Simulation summary

formula & method & Ti-N distance in the transition state (breaking bond) [Å] & magnitude of the transition state's imaginary frequency (rigid slab) [cm-1] & net Bader charge on the adsorbate in the transition state [e] & zero-point correction to the forward barrier [eV] \\
\hline
reaction Ti(N(CH3)2)2* → Ti(N(CH3)2)* + N(CH3)2* on N/Ti-terminated TiN(100) & rev-vdW-DF2 & 3.35 & 67 & -0.25 & -0.07 \\